Computed values

Task: estimate the PBEsol on r²SCAN geometries result for K on Ta's site in amorphous TaC (mean over sites) (remark: not checked against measurements; a learned potential made the glass; only 1 site gave a value; sites were chosen for an easy hop of the host's atom).
Answer: migration barrier into a neighboring Ta vacancy 0.33 eV

Task: estimate the PBEsol on r²SCAN geometries result for substitutional germanium on an tantalum site in a-Ta50Si20N30 (avg. over sites) (remark: not checked against measurements; a learned potential made the glass; only 2 sites gave a value; sites were chosen for an easy hop of the host's atom).
Answer: migration barrier into a neighboring Ta vacancy 0.67 eV